DFT results

Within DFT (PBEsol), the (110) surface of Ru2NiAl2 (I4mm) (8.3 Å film) is found to have a specific surface energy of 2.19 J/m².
Within r2SCAN meta-GGA, C$_3$Ge$_4$Si (I$\bar{4}$2m) is found to have an atomic volume of 14.1 Å^3/atom.
Within PET-OMat-S (machine-learned potential), an AuCo$_2$Hf$_2$(100) slab (P4/mbm) (slab thickness = 3.5 Å) is found to have a specific surface energy of 1.78 J/m².
Within DFT-LDA, Al$_2$MoN$_2$Zr$_3$ (P3m1) is found to have an average DOS within approximately ±0.4 eV of the Fermi level of 0.446 states/eV per atom.